First-principles data

GLLB-SC run on zinc-blende ZnSe in F-43m finished: calculated smallest direct gap = 2.363 eV; vs lab value: band gap 2.7 eV (zincblende, 298 K)